InScO3 in R3c
functional: MACE-MPA-0 (machine-learned potential)
bulk modulus: 162 GPa

ordered Zn0.75Cd0.25Se in #121
functional: PBE+D3(BJ)
bulk modulus: 30 GPa

Nb3Mo3Al2 in Pmm2
functional: MACE-MPA-0 (machine-learned potential)
bulk modulus: 176 GPa

LiSrAl2InP4 in #111
functional: PET-OMat-S (machine-learned potential)
bulk modulus: 54 GPa

Ni2Cu3 in Immm
functional: EAM (force field)
bulk modulus: 154 GPa

ordered GaAs0.2Sb0.8 in #44
functional: PBE
bulk modulus: 47 GPa

TaNbC in #156
functional: PBEsol
bulk modulus: 256 GPa

W2TiSnS8 in #12
functional: PET-OMAD-S (machine-learned potential)
bulk modulus: 43 GPa

Be3La2As4 in #187
functional: PBEsol
bulk modulus: 63 GPa

Sr2SnPbO6 in #225
functional: MACE-MPA-0 (machine-learned potential)
bulk modulus: 129 GPa

Hg2ZnS3 in #44
functional: PBE
bulk modulus: 56 GPa

CuAu-ordered InGaSb2 in P-4m2
functional: LDA
bulk modulus: 50 GPa